- amorphous SiO₂ with 4.1×10¹⁴ OH/cm², reaction O-H* + Mo(MeCp)(CO)2(NO) → O-Mo(CO)2(NO)* + MeCpH (Mo(MeCp)(CO)2(NO) = dicarbonyl(methylcyclopentadienyl)(nitrosyl)molybdenum), 1.45 nm² surface unit cell, gas-phase pressure of 10 Pa: transition-state theory on optB88-vdW//r²SCAN+rVV10 (remark: r2SCAN+rVV10 missed its lab check on sticking probabilities; one patch of a glass that a learned potential made; the slab has a lower form) Arrhenius Ea of the reaction from the adsorbed state at 250 °C 1.81 eV, log10 of the forward rate constant from the adsorbed state (s⁻¹) at 250 °C -3.2, base-10 logarithm of the reverse rate coefficient in s⁻¹ at 250 °C 2.9, log10 γ (γ = reaction probability per collision) at 250 °C -9.9
- electron-attachment-induced fragmentation of vapor-phase RuF₂(CO)₂ into RuF(CO)₂⁻ and neutral F: PBE0-D3(BJ)//ωB97X-D3(BJ) (remark: not checked against measurements; a ground state's spin is unsure) thermochemical threshold at 0 K 0.74 eV
- substitutional F on the O site in amorphous In-Zn-O (In:Zn = 1:1), O site with Zn–O = 1.97 Å and In–O = 2.17, 2.17, 2.22 Å before defect formation, EF = E_CBM, chemical potentials from ½F₂ and ½O₂: HSE06 (remark: a learned potential made the glass; not checked against measurements; one site in one model) formation energy in charge state +1 -1.49 eV
- gas-phase dissociative electron attachment e⁻ + GeMeF2 → GeMeF + F⁻: B2GP-PLYP-D3(BJ)//ωB97X-D3(BJ) (remark: not checked against measurements) thermochemical threshold at 0 K 0.52 eV
- vapor-phase elimination of atomic O from CO(OH)₂ to give C(OH)₂, parent molecule: carbonic acid: CCSD(T)//ωB97X-D3(BJ) (remark: not checked against measurements) bond dissociation energy D_0 6.65 eV
- amorphous InGaZnO_x (In/Ga/Zn molar ratio 3/1/1), O atom (bonded to 3 In and 1 Zn; 3.45 Å from the defect) at an O vacancy holding two H (charge +2; as one H on metal and a hydroxyl; the missing O was bonded to 2 In and 2 Zn; nearest metals In at 2.0 Å, Zn at 2.2 Å, In at 2.4 Å, Zn at 2.7 Å and Zn at 3.1 Å): LAK on r²SCAN geometries (remark: such values missed their lab check; a learned potential made the glass) oxygen-17 quadrupolar coupling C_Q 1.58 MHz
- gas-phase reaction AlH2(CH3O) → AlH(CH3O) + H: rev-vdW-DF2//PBE0-D3(BJ) (remark: not checked against measurements) molar reaction enthalpy at 298 K 342.0 kJ/mol
- Pt(111) (clean surface), reaction AcOH → OAc* + H* (by O-H scission; AcOH = acetic acid), 1.07 nm² surface unit cell, gas-phase pressure of 10 Pa: transition-state theory on rev-vdW-DF2//r²SCAN+rVV10 (remark: this method missed its lab check on sticking probabilities; its electronic state is in doubt) Arrhenius Ea of the reaction from the adsorbed state at 250 °C 0.48 eV, log10 of the forward rate constant from the adsorbed state (s⁻¹) at 250 °C 7.8, base-10 logarithm of the reverse rate coefficient in s⁻¹ at 250 °C 8.3, log10 γ (γ = reaction probability per collision) at 250 °C -3.0
- self-trapped holes (peroxide, charge state +2) in amorphous Ga-Zn-O (Ga:Zn = 2:1), on atoms within a few angstroms of one oxygen site at the valence band top, originally bonded to gallium at 1.86 Å and zinc at 1.88 and 2.00 Å: HSE06 (relaxed in HSE06) (remark: a learned potential made the glass; not checked against measurements, and a related check on crystals missed; one site in one model; includes a lasting rearrangement of the glass; a lower form of another sort isn't counted) correlation energy U -0.11 eV
- elementary step SiF₂I* + * → SiFI* + F* on C54-TiSi₂(111) with Si termination: RPBE//rev-vdW-DF2 forward barrier Ea,fwd, referenced to the adsorbed reactant 0.50 eV
- gaseous MgCp⁻, singlet, anion of: (cyclopentadienyl)magnesium: ωB97X-D3(BJ) minimum Mg–C distance between central atom and ligand 2.865 Å, max. central atom-ligand distance d(Mg-C) 2.874 Å
- reaction Rh(PF₃)₃* → Rh(PF₃)₂* + PF₃* on Si-terminated MnP-type RhSi(011) (axes b < a < c): r²SCAN+rVV10//rev-vdW-DF2 (remark: the same calculation in rev-vdW-DF2 missed its lab check) forward barrier Ea,fwd, referenced to the adsorbed reactant 0.75 eV
- interstitial N₂ in an amorphous In–Ga–Zn oxide with atomic ratio In:Ga:Zn = 1:1:2, site: beside a void, species at charge 0: N₂ molecule, metal bonds: none for one N and Zn at 2.49 Å for the other, Fermi level: CBM, reference: N₂ gas: DD-PBE0 (remark: a learned potential made the glass; not checked against measurements; without dispersion; one site in one model) formation energy in charge state 0 2.07 eV
- amorphous In-Ga-Zn oxide (In:Ga:Zn = 1:1:4), In atom (with a share of the trapped electrons; neighbours O at 2.10, 2.20, 2.30 and 2.40 Å; nearest metal Zn at 2.68 Å; 4.08 Å from the defect) at interstitial H (charge -1; as a hydroxyl; nearest metals Ga at 2.4 Å, Zn at 2.5 Å, Zn at 2.6 Å, Ga at 2.8 Å and Ga at 3.0 Å): r2SCAN (remark: such values missed their lab check, which had only other elements; a learned potential made the glass; it may ionize in a larger cell; metals trap two of the electrons, and in HSE06 such forms are almost never as stable as charge +1) ¹¹⁵In quadrupolar coupling constant C_Q -232 MHz, asymmetry parameter of the nuclear quadrupole interaction 0.36
- MoF₆ on amorphous HfO₂ with 6.7 OH/nm², coverage 0.84 × 10¹⁴ cm⁻², molecular state: RPBE-D3//r²SCAN+rVV10 (remark: not checked against measurements; partly dissociated, with a bond stretched by over 18%; one small patch, and a learned potential made the glass; a bond of the surface opens) adsorbate binding energy Eb (more negative = stronger binding) -1.37 eV
- substitutional F on the O site in amorphous In-Ga-O (In:Ga = 1:2), at an O site with original Ga–O bond lengths of 1.88, 1.91 and 1.95 Å: r2SCAN (remark: a learned potential made the glass; not checked against measurements; one site in one model) incorporation energy of ½F₂ into the O vacancy (initial charge 0, final charge +1, Fermi energy at the CBM, negative if exothermic) -4.95 eV, incorporation energy of ½F₂ into the O vacancy (initial charge +2, final charge +1, Fermi energy at the CBM, negative if exothermic) -4.77 eV
- wurtzite gallium nitride in P6₃mc, No. 186, barium atom occupying a gallium lattice site (Ba_{Ga}): r2SCAN shortest Ba–N bond length, q = 0 2.36 Å, off-centre displacement of the Ba atom at charge 0 0.26 Å, shortest Ba–N bond length, q = -1 2.41 Å, off-centre displacement of the Ba atom at charge -1 0.20 Å
- anatase cell of 16 TiO₂ units in which aluminum replaces 2 of the titanium atoms and 1 oxygen atom is missing, one special quasirandom structure, stress-free, space group P1, ideal anatase axes ordered a ≤ b, monodomain, fixed strain, T = 0 K: LDA (remark: the same calculation in r2SCAN+rVV10 missed its lab check) large-signal permittivity along b over ±1 MV/cm 39.3, P_ind along b (E = 1 MV/cm, stiffer sense) 3.34 μC cm⁻², Wst (1 MV/cm, E ∥ b, stiffer sense) 1.67 J/cm³, P(1 MV/cm) − P(0) along the softer sense of b 3.43 μC cm⁻², ESD at 1 MV/cm along b (softer bias polarity) 1.73 J/cm³
- β-Si₃N₄(0001) (NH₂: 6.0 nm⁻², NH: 6.0 nm⁻²), etch step (*N)ZrF3 + HF(g) → *NH + ZrF4(g) (HF breaking the last Zr-N back bond; once the site has reacted with 2 HF; Zr in place of the reacting Si atom; the site also has a dative bond to *NH2), 1.50 nm² surface cell: r²SCAN+rVV10 (remark: charges from the smooth valence density) QTAIM charge of the reacting Zr atom in the transition state 2.70 e, QTAIM charge of the reacting F atom in the transition state -0.78 e, QTAIM charge of the reacting H atom in the transition state 0.61 e
- Si(100)-(2×1):F with F–Si–Si–F dimers, surface F atom (bonded to Si of the adsorbate; 0.5 Å above the adsorbate-free surface's top heavy atom) beside reacted SiHMe3 (split into C3H9FSi (with F from the slab, with no bond to the surface) and H (on Si)), surface coverage 0.85 nm⁻²: r²SCAN+rVV10 (remark: other products may be lower) F–Si bond length to the adsorbate 1.64 Å
- single Cu adatom on the W(110) surface whose outermost layer is one-quarter Ir: PBEsol (remark: not checked against measurements; the added element's arrangement is assumed) hopping barrier along the easiest diffusion direction 0.408 eV
- gas-phase reaction HfCl4 + SiH(OSiH3)3 → Hf(Si(OSiH3)3)Cl3 + HCl, second reactant: a molecular model of a hydride; surface modeled: silica: PW6B95-D3(BJ)//ωB97X-D3(BJ) (remark: not checked against measurements; the new group bends back onto the metal, which a surface may not allow) ΔH of reaction at 298 K 212.6 kJ/mol
- amorphous InGaZnO4, Ga atom (bonded to 5 O; 3.82 Å from the defect) at an O vacancy (charge +2; the missing O was bonded to 2 In and 1 Zn; nearest metals Zn at 2.1 Å, In at 2.2 Å, In at 2.4 Å, Ga at 3.1 Å and Ga at 3.4 Å): r2SCAN (remark: not checked against measurements; a learned potential made the glass; without the cell's charged background, about 0.2 eV higher per unit of positive charge; with the core hole its sign may differ) ΔEB(Ga 1s, initial state) with respect to the pristine-film Ga average 0.19 eV, initial-state gallium 1s core-electron binding energy minus that of the same atom without the defect 0.09 eV
- cubic diamond (carbon), substitutional molybdenum (Mo_{C}), overall spin moment 0 μB when the defect charge is +2, 1 μB when it is +1: HSE06 (remark: such values missed their lab check) Franck–Condon energy EFC in final charge state +2, from the ground-state geometry of initial charge state +1 1.13 eV, Huang–Rhys factor S for relaxation in charge state +2 from the geometry of charge state +1 27, 1D effective phonon energy ħΩ, charge +2, +2/+1 CCD 42 meV, Franck–Condon energy EFC in final charge state +1, from the ground-state geometry of initial charge state +2 0.61 eV, Huang–Rhys factor S for relaxation in charge state +1 from the geometry of charge state +2 23, 1D effective phonon energy ħΩ, charge +1, +2/+1 CCD 27 meV
- B solute at the Σ13 (510)/[001] symmetrical tilt grain boundary of bcc Mo, 1 solute atom per 0.76 nm²: r2SCAN (remark: not checked against measurements) solute segregation energy at the fracture surface, lowest-energy site of both surfaces, relative to an interstitial site in bulk Mo (negative means attraction to the surface) -3.17 eV
- the fourth transition state in the aqueous cleavage of the Sn-O bond of Sn(CH3)(OH)2-OSn(OH)2CH3 (a cluster model of a tin-oxo resist) by HF2⁻, 3 further explicit waters, etchant at 1 mol/L, a path on which the metal first binds the new group; at this point: Sn-O breaks: B3LYP-D4/C-PCM tin–oxygen separation along the bond to the leaving group 2.775 Å, modulus of the imaginary frequency ωi 51 1/cm
- gas-phase reaction Al(C2H5)2F → AlH(C2H5)F + C2H4: ωB97M-V//PBE0-D3(BJ) (remark: this method missed its lab check on main-group barriers) activation enthalpy at 298 K (one step) 143.2 kJ/mol
- Si(Hf) substitutional point defect at the 180° domain wall with (010) wall plane in FE orthorhombic Pca2_1 Hf₀.₅Zr₀.₅O₂, tetragonal pattern preserved, polar layers aligned, layered cation ordering alternating along c, charge state 0, defect at (0, 0, 0) in the nonpolar parent cell, one defect per 53 Å² of wall area, wall motion with O remaining inside its cation tetrahedron: LDA on r²SCAN+rVV10 geometries (remark: not checked against measurements) energy barrier for moving the defect-free domain wall over the same wall area 0.080 eV
- Ca adatom on the Ca-terminated C15 Al₂Ca(111) surface, top atoms rearranged into the most stable geometry found in the bulk-terminated surface cell: PBEsol + transition-state theory with r²SCAN vibrations (remark: the same calculation in r2SCAN missed its lab check on pure metals' adatoms; this form of the face wouldn't be stable in equilibrium) common logarithm of the diffusion coefficient of the individual defect in cm²/s at 300 °C -4.5, log10 surface mass diffusivity δD [cm³/s], stoichiometric crystal, 100 °C -27.4, log10 surface mass diffusivity δD [cm³/s], stoichiometric crystal, 300 °C -20.8, log10 surface mass diffusivity δD [cm³/s], stoichiometric crystal, 400 °C -19.0
- single Sb atom on suspended single-layer GaSe with one V_Se in the top face, at the saddle point for penetration through the sheet: r²SCAN+rVV10 height relative to the layer mid-plane (negative below) -2.33 Å, Bader charge of Sb 0.04 e, Hirshfeld magnetic moment of Sb 0.13 μ_B, M_tot 1 μ_B, nearest-neighbor Sb–Se distance 2.51 Å, nearest-neighbor Sb–Ga distance 2.55 Å
- the aqueous oxidation of the Si-H bond of Si(OSiH3)2(SiH3)-H (a cluster model of silicon's native oxide) by HO2⁻, 3 further explicit waters, etchant at 1 mol/L, multistep oxidation: PBE0-D3(BJ)/SMD//B3LYP-D4 (remark: this method missed its lab check) G_rel of the reactant complex (RC) at 25 °C, with the infinitely separated reactants set to zero 27.0 kJ/mol, G_rel of the intermediate (adduct, 25 °C, separated reactants as reference) -3.1 kJ/mol, ΔG(25 °C) for separated reactants → TS2 (Si–H and O–O cleavage with H–O formation and H transfer) 37.4 kJ/mol, Gibbs free energy change from the separated reactants to the product complex at 25 °C -463.4 kJ/mol
- single Cd adatom on a free-standing pristine 1T-PtSe₂ monolayer: RPBE on r²SCAN+rVV10 geometries (remark: the same calculation in r2SCAN+rVV10 missed its lab check; may not be converged) E_sheet + E_free atom − E_sheet+atom at the most stable site -0.40 eV, ΔETS for atom permeation, referenced to the gas-phase atom 2.31 eV